Calculations on P-3m1 Mg(OH)2(0001) on Fm-3m Ni(111) with r2SCAN+rVV10 (remark: this method missed its lab check) yield a static permittivity of the film's bulk crystal along the normal of 4.10 and an electronic permittivity of the film's bulk crystal along the normal of 2.56.
With r2SCAN+rVV10, we obtain for P21 HfZrO4(10-2) on Fm-3m Pt(111) (remark: this method missed its lab check) a static permittivity of the film's bulk crystal along the normal of 20.7 and an electronic permittivity of the film's bulk crystal along the normal of 4.86.
With r2SCAN+rVV10, we obtain for Pbca HfO2(010) on Im-3m W(100) (remark: this method missed its lab check) a static permittivity of the film's bulk crystal along the normal of 22.4 and an electronic permittivity of the film's bulk crystal along the normal of 4.88.
Calculations on Fm-3m HfO2(110), distorted by relaxation, on I4/mmm WSi2(101) with r2SCAN+rVV10 (remark: this method missed its lab check) yield a static permittivity of the film's bulk crystal along the normal of 31.9 and an electronic permittivity of the film's bulk crystal along the normal of 4.93.
With r2SCAN+rVV10, we obtain for Pnma SrHfO3(010) on Im-3m Fe(100) (remark: this method missed its lab check) a static permittivity of the film's bulk crystal along the normal of 29.0 and an electronic permittivity of the film's bulk crystal along the normal of 4.09.
With r2SCAN+rVV10, we obtain for P4/nmm LaOF(001) on P-6m2 WN(10-10) (remark: this method missed its lab check) a static permittivity of the film's bulk crystal along the normal of 10.7 and an electronic permittivity of the film's bulk crystal along the normal of 3.15.
With r2SCAN+rVV10, we obtain for Pmc21 ScAlN2(110) on Im-3m Fe(110) (remark: this method missed its lab check) a static permittivity of the film's bulk crystal along the normal of 10.3 and an electronic permittivity of the film's bulk crystal along the normal of 5.37.
With r2SCAN+rVV10, we obtain for a hexagonal BN(0001)/HfN(100) stack (remark: this method missed its lab check) a static permittivity of the film's bulk crystal along the normal of 3.34 and an electronic permittivity of the film's bulk crystal along the normal of 2.77.
Calculations on P-3m1 Mg(OH)2(0001) on Fm-3m Ir(111) with r2SCAN+rVV10 (remark: this method missed its lab check) yield a static permittivity of the film's bulk crystal along the normal of 4.10 and an electronic permittivity of the film's bulk crystal along the normal of 2.56.
Calculations on Pm-3m BaZrO3(100) on P42/mnm RuO2(100) with r2SCAN+rVV10 (remark: this method missed its lab check) yield a static permittivity of the film's bulk crystal along the normal of 50.1 and an electronic permittivity of the film's bulk crystal along the normal of 4.51.
With r2SCAN+rVV10, we obtain for a LaLuO$_{3}$(100)/ML WSe$_{2}$ stack (remark: this method missed its lab check) a static permittivity of the film's bulk crystal along the normal of 25.0 and an electronic permittivity of the film's bulk crystal along the normal of 4.44.
Calculations on a SiO$_{2}$(100) (P4$_{1}$2$_{1}$2)/FeCo(110) stack with r2SCAN+rVV10 (remark: this method missed its lab check) yield a static permittivity of the film's bulk crystal along the normal of 4.10 and an electronic permittivity of the film's bulk crystal along the normal of 2.25.
With r2SCAN+rVV10, we obtain for a polar orthorhombic ZrO$_{2}$(100)/Nb(100) stack (remark: this method missed its lab check) a static permittivity of the film's bulk crystal along the normal of 21.5 and an electronic permittivity of the film's bulk crystal along the normal of 4.96.
Calculations on a LaOBr(001)/Ru(10-10) stack with r2SCAN+rVV10 (remark: this method missed its lab check) yield a static permittivity of the film's bulk crystal along the normal of 11.1 and an electronic permittivity of the film's bulk crystal along the normal of 4.27.
Calculations on a LaOCl(001)/Al(100) stack with r2SCAN+rVV10 (remark: this method missed its lab check) yield a static permittivity of the film's bulk crystal along the normal of 10.5 and an electronic permittivity of the film's bulk crystal along the normal of 3.95.
Calculations on a SrF$_{2}$(110)/Cu(110) stack with r2SCAN+rVV10 (remark: this method missed its lab check) yield a static permittivity of the film's bulk crystal along the normal of 6.49 and an electronic permittivity of the film's bulk crystal along the normal of 2.18.
Calculations on a LaScO$_{3}$(100)/body-centered cubic W(110) stack with r2SCAN+rVV10 (remark: this method missed its lab check) yield a static permittivity of the film's bulk crystal along the normal of 28.2 and an electronic permittivity of the film's bulk crystal along the normal of 4.65.
Calculations on an orthorhombic SrZrO$_{3}$(101)/Pd(100) stack with r2SCAN+rVV10 (remark: this method missed its lab check) yield a static permittivity of the film's bulk crystal along the normal of 32.9 and an electronic permittivity of the film's bulk crystal along the normal of 4.27.
With r2SCAN+rVV10, we obtain for a ScAlN$_{2}$(010)/tetragonal MoO$_{2}$(001) stack (remark: this method missed its lab check) a static permittivity of the film's bulk crystal along the normal of 9.84 and an electronic permittivity of the film's bulk crystal along the normal of 5.24.
With r2SCAN+rVV10, we obtain for a ZrSiO$_{4}$(110)/Fe(110) stack (remark: this method missed its lab check) a static permittivity of the film's bulk crystal along the normal of 12.5 and an electronic permittivity of the film's bulk crystal along the normal of 3.83.
With r2SCAN+rVV10, we obtain for Fm-3m CaF2(111) on monolayer GaSe (remark: this method missed its lab check) a static permittivity of the film's bulk crystal along the normal of 7.05 and an electronic permittivity of the film's bulk crystal along the normal of 2.20.
With r2SCAN+rVV10, we obtain for a cubic LaAlO$_{3}$(110) (distorted by relaxation)/Rh(110) stack (remark: this method missed its lab check) a static permittivity of the film's bulk crystal along the normal of 29.5 and an electronic permittivity of the film's bulk crystal along the normal of 4.48.
Calculations on a CaF$_{2}$(111)/Au(111) stack with r2SCAN+rVV10 (remark: this method missed its lab check) yield a static permittivity of the film's bulk crystal along the normal of 7.05 and an electronic permittivity of the film's bulk crystal along the normal of 2.20.
Calculations on a LaOF(001)/ML MoS$_{2}$ stack with r2SCAN+rVV10 (remark: this method missed its lab check) yield a static permittivity of the film's bulk crystal along the normal of 10.7 and an electronic permittivity of the film's bulk crystal along the normal of 3.15.